crystal, symmetry, theory, magnetic moment [Bohr magnetons per atom]
Si2O3BrCl, P1, rev-vdW-DF2, 0.00